[AM05] KRbGeAs2 (Ima2, #46): orientationally averaged effective hole mass (harmonic average) = 1.010 m_e
[DFT-HSE06] Sr4GeTeI2 (P2/m, #10) (remark: doubtful): orientationally averaged effective hole mass (harmonic average) = 0.465 m_e
[TASK] KNa2BiBr6 (R3) (remark: doubtful): orientationally averaged effective hole mass (harmonic average) = 5.230 m_e
[r2SCAN-L] Sc2BiSbSe4Te2 (Cm, #8): orientationally averaged effective hole mass (harmonic average) = 0.447 m_e
[DFT-PBEsol] Na2ScO6Cl (R-3, #148): orientationally averaged effective hole mass (harmonic average) = 2.806 m_e, Voigt–Reuss–Hill shear modulus = 79.02 GPa, E_VRH = 199.1 GPa, stiffness matrix element C11 = 254.7 GPa, stiffness matrix element C12 = 90.03 GPa
[rMS-RPBEl] Sc2InAlN4 (R-3m): orientationally averaged effective hole mass (harmonic average) = 0.627 m_e
[LAK] PbSn3Se3S (Amm2, #38) (remark: doubtful: it relaxed to a cell whose proportions differ from the given one's by over 8%): orientationally averaged effective hole mass (harmonic average) = 0.496 m_e, ΔE_mix vs. Cmmm PbSn3Se4 and Cmmm PbSn3S4 = -35.83 meV atom⁻¹
[TASK] SnGeS3 (R-3, #148): orientationally averaged effective hole mass (harmonic average) = 0.807 m_e
[DFT-r2SCAN] WMo2S5Se (P3m1, #156): orientationally averaged effective hole mass (harmonic average) = 0.853 m_e
[mBJ] K2ZnPbO4 (P2/m, #10): orientationally averaged effective hole mass (harmonic average) = 1.964 m_e
[HISS] NaLiSrSiO4 (I-4): orientationally averaged effective hole mass (harmonic average) = 5.872 m_e, Voigt–Reuss–Hill shear modulus = 49.89 GPa, E_VRH = 127.1 GPa, ω_max(Γ) of the simulation cell = 907.0 cm^-1, ΔE_mix vs. I-42m Li2SrSiO4 and I-42m Na2SrSiO4 = -13.44 meV atom⁻¹, νH = 0.274
[DFT (LDA)] CaBi2ZrO6 (R3) (remark: doubtful): orientationally averaged effective hole mass (harmonic average) = 3.081 m_e
[mTASK] CsTlZrBr6 (R3, #146) (remark: doubtful): orientationally averaged effective hole mass (harmonic average) = 2.900 m_e
[MGGAC] Ba2ZrS2Te2 (I4/mmm): orientationally averaged effective hole mass (harmonic average) = 0.391 m_e
[DFT-PBEsol] KLi2PO3S (Cm, #8) (remark: doubtful): orientationally averaged effective hole mass (harmonic average) = 2.700 m_e
[BEEF-vdW] LiNbIrGa (F-43m, #216): orientationally averaged effective hole mass (harmonic average) = 0.251 m_e